rev-vdW-DF2 run on (CH3)3CNH adsorbed on Hf/N-terminated HfN(100) (remark: this method missed its lab check; the program warned about an electronic state) finished: ΔE_form with CH4, NH3 and H2 gases as the energy reference = 1.28 eV
r²SCAN+rVV10 run on bare Ru(0001) surface, reaction HfCl4 → HfCl3* + Cl* at a full inhibitor layer of bis(dimethylamino)dimethylsilane (bound by SiMe2(NMe2)2 → SiC6H17N2* + ½ H2; 1.9 per nm²), 1.57 nm² cell (remark: an unconfirmed saddle; the inhibitors move aside, over an unknown barrier) finished: dTS(Hf–Cl), reacting atoms = 4.02 angstrom, dTS(Hf–Ru), reacting atoms = 2.53 angstrom, dTS(Cl–Ru), reacting atoms = 3.08 angstrom